formula & space group & system & theory & calculated E_gap [eV] \\
\hline
Mo2 Nb1 Ta1 & P4/mmm & (110) surface plane, d_slab = 6.8 Å & HSEsol+SOC & 0.00 \\